compound; case; functional; remark; result
5-layer stack of MoS2 in AbA BcB CbC BcB AbA stacking; site letters run upward through the stack, cations lowercase and anions uppercase; HSE06 on r2SCAN+rVV10 geometries; not checked against measurements; "zone-center VBM energy with the top-side vacuum level set to zero -5.722 eV; wavefunction weight on layer 1 from the bottom at the valence band edge Ev 5 %; wavefunction weight on layer 2 from the bottom at the valence band edge Ev 26 %; wavefunction weight on layer 3 from the bottom at the valence band edge Ev 37 %; wavefunction weight on layer 4 from the bottom at the valence band edge Ev 26 %; wavefunction weight on layer 5 from the bottom at the valence band edge Ev 5 %"
a bilayer of α-In2Se3-type Ga2Se3 (fourfold side down) in AbBcA CaAbC stacking; sites lettered from the bottom, anions in capitals; r2SCAN+rVV10; not checked against measurements; "VBM with respect to the top-side vacuum level (at 0.32 of the way from Γ to M) -6.371 eV; wavefunction weight on layer 1 from the bottom at the valence band edge Ev 0.00 %; wavefunction weight on layer 2 from the bottom at the valence band edge Ev 100 %; CBM energy at the M point referenced to the top-surface vacuum level -6.137 eV; proportion of the conduction-band-edge state localised in layer 1 from the bottom 97 %; proportion of the conduction-band-edge state localised in layer 2 from the bottom 3 %"
a stack of WS2, MoS2 and WS2 (bottom to top) in AbA BcB AbA stacking; sites lettered from the bottom, anions in capitals, strained to a common lattice; rev-vdW-DF2; not checked against measurements; "VB edge position relative to E_vac on the upper side -5.466 eV; conduction band minimum relative to the top vacuum level -4.345 eV"
an NbOI2-type monolayer of NbOCl2; at +2% strain along the metal-oxygen chain axis with the other axis held, relaxed from a polar start; r2SCAN; not checked against measurements; "VB edge position relative to E_vac on the upper side -6.254 eV; conduction band minimum relative to the top vacuum level -4.945 eV"
monolayer H-MoTe2 on a polar monolayer of α-In2Se3-type Ga2S3; 1×1 on 1×1 cells, the polar layer strained to fit, the polar layer's dipole towards H-MoTe2, which lies on its fourfold side; HSE06 on r2SCAN+rVV10 geometries; not checked against measurements; "E_VBM(K) − E_vac (top side) -5.214 eV; wavefunction weight on layer 1 from the bottom at the valence band edge Ev 0.00 %; wavefunction weight on layer 2 from the bottom at the valence band edge Ev 100 %; CBM at K vs. vacuum (top surface) -3.686 eV; proportion of the conduction-band-edge state localised in layer 1 from the bottom 0.00 %; proportion of the conduction-band-edge state localised in layer 2 from the bottom 100 %"
few-layer WSe2 (5 layers, stacking order AbA-BcB-AbA-BaB-AcA); site letters run upward through the stack, cations lowercase and anions uppercase; LDA; not checked against measurements; "VB edge position relative to E_vac on the upper side -5.109 eV; conduction band minimum relative to the top vacuum level -4.149 eV"
a parallel bilayer of H-MoTe2 in AbA BcB stacking; at -1% biaxial strain, sites lettered from the bottom, anions in capitals; LDA; not checked against measurements; "VB edge position relative to E_vac on the upper side -5.096 eV; conduction band minimum relative to the top vacuum level -4.123 eV"
6-layer stack of InSe in AbbA BccB CaaC AbbA BccB CaaC stacking; site letters run upward through the stack, cations lowercase and anions uppercase; r2SCAN+rVV10; not checked against measurements; "energy of the top of the valence band measured from the vacuum level on the upper side, at 0.07 of the distance from Γ to K -5.644 eV; wavefunction weight on layer 1 from the bottom at the valence band edge Ev 7 %; wavefunction weight on layer 2 from the bottom at the valence band edge Ev 18 %; wavefunction weight on layer 3 from the bottom at the valence band edge Ev 26 %; wavefunction weight on layer 4 from the bottom at the valence band edge Ev 26 %; wavefunction weight on layer 5 from the bottom at the valence band edge Ev 17 %"
AbC/AcB structure of antiparallel (AP) bilayer HfSe2; out-of-plane pressure of 2 GPa, stacking labeled bottom to top, anions in uppercase; rev-vdW-DF2 with spin-orbit coupling; not checked against measurements; "zone-center VBM energy with the top-side vacuum level set to zero -5.385 eV; wavefunction weight on layer 1 from the bottom at the valence band edge Ev 74 %; wavefunction weight on layer 2 from the bottom at the valence band edge Ev 26 %; CBM energy at the M point referenced to the top-surface vacuum level -5.160 eV; proportion of the conduction-band-edge state localised in layer 1 from the bottom 10 %; proportion of the conduction-band-edge state localised in layer 2 from the bottom 90 %"
monolayer WSe2 on a polar monolayer of α-In2Se3-type Ga2Se3; 2×2 on √3×√3 cells, rotated by 30°, the polar layer strained to fit, the polar layer's dipole towards WSe2, which lies on its fourfold side; rev-vdW-DF2; not checked against measurements; "VB edge position relative to E_vac on the upper side -5.116 eV; conduction band minimum relative to the top vacuum level -4.088 eV"
4-layer stack of GaS in AbbA BccB CaaC AbbA stacking; site letters run upward through the stack, cations lowercase and anions uppercase; r2SCAN+rVV10; not checked against measurements; "energy of the top of the valence band measured from the vacuum level on the upper side, at 0.03 of the distance from Γ to K -5.978 eV; wavefunction weight on layer 1 from the bottom at the valence band edge Ev 12 %; wavefunction weight on layer 2 from the bottom at the valence band edge Ev 36 %; wavefunction weight on layer 3 from the bottom at the valence band edge Ev 38 %; wavefunction weight on layer 4 from the bottom at the valence band edge Ev 14 %; CBM energy at the M point referenced to the top-surface vacuum level -3.904 eV"
stack of α-In2Se3 (fourfold side down), α-In2Se3 (fourfold side down) and α-In2Se3 (fourfold side up) (bottom to top) in AbBcA BcCaB CbAaC stacking; site letters run upward through the stack, cations lowercase and anions uppercase; optB86b-vdW; "not checked against measurements; rough, as the gap is nearly or fully closed"; "VB edge position relative to E_vac on the upper side -5.161 eV; conduction band minimum relative to the top vacuum level -5.207 eV"
5-layer stack of BN in Ab Ba Cb Bc Cb stacking; site letters run upward through the stack, cations lowercase and anions uppercase; LDA; not checked against measurements; "VB edge position relative to E_vac on the upper side -6.126 eV; conduction band minimum relative to the top vacuum level -2.109 eV"
AbC/AcB structure of antiparallel (AP) bilayer PtSe2; site letters run upward through the stack, cations lowercase and anions uppercase; rev-vdW-DF2; not checked against measurements; "VB edge position relative to E_vac on the upper side -5.239 eV; conduction band minimum relative to the top vacuum level -4.739 eV"
SnS monolayer (SnS structure type); relaxed from an initially polar configuration at a biaxial strain of +4%; r2SCAN; not checked against measurements; "VB edge position relative to E_vac on the upper side -5.188 eV; conduction band minimum relative to the top vacuum level -3.048 eV"
a 6-layer stack of MoSe2 in AbA BcB CaC AbA BcB CaC stacking; sites lettered from the bottom, anions in capitals; rev-vdW-DF2 with spin-orbit coupling; not checked against measurements; "zone-center VBM energy with the top-side vacuum level set to zero -5.288 eV; wavefunction weight on layer 1 from the bottom at the valence band edge Ev 0.00 %; wavefunction weight on layer 2 from the bottom at the valence band edge Ev 0.00 %; wavefunction weight on layer 3 from the bottom at the valence band edge Ev 5 %; wavefunction weight on layer 4 from the bottom at the valence band edge Ev 25 %; wavefunction weight on layer 5 from the bottom at the valence band edge Ev 50 %"